Simulation summary

## SrCaSeS3 (Aem2)
HSE06 results
excess enthalpy over a mechanical mixture of P4/nbm SrCaSe4 and P4/nbm SrCaS4: 14.21 meV atom⁻¹